[N12] orthorhombic NH4At (space group Imm2), -2% biaxial strain in the (001) plane: volume per atom = 17.9 A^3/atom